| crystal | system | functional | remark | core-level Bi 4f7/2 binding-energy shift (relative to Bi bonded to 3 C in gaseous BiMe3) [eV] |
|---|---|---|---|---|
| gaseous bismuth trichloride (BiCl3) | Bi atom (bonded to 3 Cl), isolated molecule | all-electron r2SCAN ΔSCF on r2SCAN+rVV10 geometries | its lab check passed, but lacked some of these elements | 3.29 |